Compound; Space group; Method; 400–700 nm absorption cross section per volume of a sphere in water in the small-particle limit [μm²/μm³]; 700–1350 nm absorption cross section per volume of a sphere in water in the small-particle limit [μm²/μm³]
CTi₂; Pnma; DFT-r2SCAN; 13; 7.5
GaGeSnY₂; Pmmn; DFT-r2SCAN; 14; 4.8
MnPtRh₂; P4/mmm; DFT-r2SCAN; 11; 2.6
TmP; Fm-3m; DFT-r2SCAN; 12; 4.0
Bi₃La₂Sn₃; Pmmm; r2SCAN+rVV10; 14; 3.5
Cu₃Hf₅; P4/mmm; DFT-r2SCAN; 14; 5.8
GaPd₆SiSr₂; C2/m; DFT-r2SCAN; 18; 7.7
In₅Mg₅Sn₂; C2/m; DFT-r2SCAN; 5.1; 1.9
YbPtSb; F-43m; DFT-r2SCAN; 8.1; 11
C₃Nb₂Sc₂; C2/m; DFT-r2SCAN; 15; 7.1
Mn₄VW; F-43m; DFT-r2SCAN; 8.8; 3.2
Mg3Au4Ga2; C2/m; DFT-r2SCAN; 13; 3.2
Al₈MgPt₆; R-3; DFT-r2SCAN; 18; 8.4
Ag₄Cu; P4/nmm; DFT-r2SCAN; 45; 0.56
CaZn4Si3; P4/mmm; DFT-r2SCAN; 8.3; 3.8
Au₆InPt; Amm2; DFT-r2SCAN; 24; 3.1
PdAg4Au5; P4/mmm; DFT-r2SCAN; 31; 2.3
Cu₁₀MgSr; Pmmm; DFT-r2SCAN; 24; 3.2
Au₄Ba₂SbSn₃; P-4m2; DFT-r2SCAN; 20; 6.9
Mn7SnN2; P4/mmm; DFT-r2SCAN; 17; 6.9
PSiY₂; Cmcm; DFT-r2SCAN; 12; 6.1
S₂SeY₃; Immm; DFT-r2SCAN; 62; 3.1
Y2MgZn16; R3m; DFT-r2SCAN; 8.8; 4.1
C14 Laves phase DyMg₂; -; DFT-r2SCAN; 22; 5.9
BaBi₂Ir; Cmcm; r2SCAN+rVV10; 19; 8.0
Cu₄Ge₄Tm₃; Immm; DFT-r2SCAN; 11; 5.3
Rh₃Sc₂Zr₂; R-3m; DFT-r2SCAN; 15; 5.4
Au₉Zn₄; I4/m; DFT-r2SCAN; 25; 1.5
Al₂Ni₉V; P4/mmm; DFT-r2SCAN; 12; 2.3
NPtTa₃; Cmcm; DFT-r2SCAN; 12; 4.3
Al₃Ho; R-3m; DFT-r2SCAN; 10; 4.2
body-centered cubic Hg; -; DFT-r2SCAN; 8.9; 6.6